[r2SCAN meta-GGA] Ti2WNbO8 in Immm, orthorhombic (remark: doubtful: it includes the strain energy of another functional's geometry): energy relative to the composition-weighted average of WTiO4 and NbTiO4 in their Cmmm forms = -1.189 meV atom⁻¹